CsLiTeBrCl5 in P1 / DFT (PBEsol) / low-frequency dielectric constant: 8.8